First-principles data

* K2HfCu2S4 [C2/m]: PET-OMat-S (machine-learned potential) lowest optical phonon at the zone centre (negative if imaginary) 57.83 cm⁻¹
* monoclinic Ba2C2Cl [C2/c, monoclinic]: SevenNet-0 (machine-learned potential) lowest optical phonon at the zone centre (negative if imaginary) 49.23 cm⁻¹
* Ag5Ga2 [P-1]: PET-OMat-S (machine-learned potential) lowest optical phonon at the zone centre (negative if imaginary) 57.26 cm⁻¹
* tetragonal Ti2LaNaO6 [P4/mmm, tetragonal]: SevenNet-0 (machine-learned potential) lowest optical phonon at the zone centre (negative if imaginary) -72.76 cm⁻¹
* Mn3Fe2Co2 [R3m]: MEAM (force field) lowest optical phonon at the zone centre (negative if imaginary) 45.83 cm⁻¹
* monoclinic Al2Ga2N3Sb [Cm, monoclinic]: DFT (LDA) lowest optical phonon at the zone centre (negative if imaginary) 63.05 cm⁻¹
* tetragonal Ag4Ni [I4/mmm, tetragonal]: PET-OMat-S (machine-learned potential) lowest optical phonon at the zone centre (negative if imaginary) 70.14 cm⁻¹
* triclinic InSc3La4O12 [P-1, triclinic]: MACE-MPA-0 (machine-learned potential) lowest optical phonon at the zone centre (negative if imaginary) 86.03 cm⁻¹
* cubic CoPtMnGe [F-43m, cubic]: hybrid DFT (HSE06) lowest optical phonon at the zone centre (negative if imaginary) 152.3 cm⁻¹
* rhombohedral Sc2Bi2BaS7 [R32, rhombohedral]: SevenNet-l3i5 (machine-learned potential) lowest optical phonon at the zone centre (negative if imaginary) -46.36 cm⁻¹
* monoclinic In4Y [P2_1/m, monoclinic]: PET-OMat-S (machine-learned potential) lowest optical phonon at the zone centre (negative if imaginary) 27.87 cm⁻¹
* trigonal GeGaBiSe [P3m1, trigonal]: PET-OMat-S+D3(BJ) (machine-learned potential) lowest optical phonon at the zone centre (negative if imaginary) 38.85 cm⁻¹
* monoclinic Sn3GaPt2Ca2 [Cm, monoclinic]: PET-OMAD-S (machine-learned potential) lowest optical phonon at the zone centre (negative if imaginary) 60.91 cm⁻¹
* orthorhombic Sn2AuSr [Cmcm, orthorhombic]: SevenNet-0 (machine-learned potential) lowest optical phonon at the zone centre (negative if imaginary) -31.74 cm⁻¹
* triclinic BiAuS [P1, triclinic]: DFT (PBEsol) lowest optical phonon at the zone centre (negative if imaginary) 15.29 cm⁻¹
* V8CrTa [C2/m]: MACE-MPA-0 (machine-learned potential) lowest optical phonon at the zone centre (negative if imaginary) 107.5 cm⁻¹
* orthorhombic C2N2Se [Cmce, orthorhombic], at 6 gigapascals: r2SCAN+D3(BJ) lowest optical phonon at the zone centre (negative if imaginary) -25.43 cm⁻¹
* rhombohedral VAgF6 [R-3, rhombohedral]: WC lowest optical phonon at the zone centre (negative if imaginary) 57.34 cm⁻¹
* monoclinic Ta6ZrC7 [C2/m, monoclinic]: PET-MAD-S 1.6 (machine-learned potential) lowest optical phonon at the zone centre (negative if imaginary) 78.09 cm⁻¹
* bromoform (CHBr3) [P63], at 3 GPa: r2SCAN+D3(BJ) lowest optical phonon at the zone centre (negative if imaginary) 55.14 cm⁻¹
* tetragonal Zn3Ag4MgCa2 [P-4m2, tetragonal]: PET-MAD-S 1.6 (machine-learned potential) lowest optical phonon at the zone centre (negative if imaginary) 50.16 cm⁻¹
* tetragonal Cu2Co2MoTi3 [P4mm, tetragonal]: hybrid DFT (HSE06) lowest optical phonon at the zone centre (negative if imaginary) 118.4 cm⁻¹
* rhombohedral TiZr2Hf2O10 [R3m, rhombohedral]: MACE-MPA-0 (machine-learned potential) lowest optical phonon at the zone centre (negative if imaginary) -100.6 cm⁻¹
* trigonal BiSn2Ag6Pd3 [P3m1, trigonal]: PET-OMat-S (machine-learned potential) lowest optical phonon at the zone centre (negative if imaginary) 19.34 cm⁻¹